Simulation summary

| compound | case | theory | remark | result |
|---|---|---|---|---|
| HfO2(-111) (monoclinic, fluorinated surface, 18.3 F/nm²) | reaction Hf(CF3COO)* + 3 F* → Hf vacancy + HfF3(CF3COO)(g) at a top Hf atom (originally bonded to 6 F; already out on the surface, 6.3 Å from its lattice site), 1.31 nm² cell of a rebuilt version of the surface | RPBE//r2SCAN+rVV10 | not checked against measurements; the surface has many rebuilt forms, and lower ones may exist; the surface is metastable, as it has a lower form | desorption energy of the etch product 0.48 eV |
| Al_In point defect close to the interface of amorphous Al2O3 on amorphous In3GaZn2O8 | a-In3GaZn2O8 side, 2.3 Å from interface 1, site with 5 O nearest neighbors | DFT-HSE06 | one site in one model; a metastable level; involves a charge at which the stack's own anions bond to each other; this method missed its lab check; includes rebonding | mass-weighted displacement ΔQ between the charge states (+2/+1) 10.8 amu^½ Å |
| non-crystalline In–Ga–Zn oxide with [In]:[Ga]:[Zn] = 3:2:1 | O atom (bonded to 3 In and 1 Ga; 2.93 Å from the defect) at an O vacancy with one H 2.9 Å away (charge -1; as H on metal; the missing O was bonded to 1 In, 1 Ga and 2 Zn; the metals nearest to the vacant site are Ga at 1.7 Å, In at 1.9 Å, Zn at 2.2 Å, Zn at 2.3 Å and In at 3.6 Å) | LAK on r2SCAN geometries | such values missed their lab check; a learned potential made the glass; it may ionize in a larger cell; metals trap two of the electrons, and in HSE06 such forms are almost never as stable as charge +1 | quadrupole coupling C_Q of ¹⁷O 1.28 MHz |
| the gas-phase protolysis Cu(iPr-amd) + HN(CH3)2 → Cu(N(CH3)2) + HiPr-amd | HiPr-amd: N,N'-diisopropylacetamidine, iPr-amd: N,N'-diisopropylacetamidinate | transition-state theory with Eckart tunneling on r2SCAN-D4//ωB97X-D3(BJ) | the same calculation in ωB97M-V missed its lab check on rates; in ωB97M-V at 300 °C it's limited by the products' separation, so only an upper bound; overstated, as the saddle lies below the reactants; the pair may be trapped as a complex | log10 of the rate constant in cm³ molecule⁻¹ s⁻¹ (100 °C, high-pressure limit) -18.2; log10 of the rate constant in cm³ molecule⁻¹ s⁻¹ (200 °C, high-pressure limit) -16.1; log10 of the rate constant in cm³ molecule⁻¹ s⁻¹ (300 °C, high-pressure limit) -14.7; log10 of the rate constant in cm³ molecule⁻¹ s⁻¹ (400 °C, high-pressure limit) -13.7 |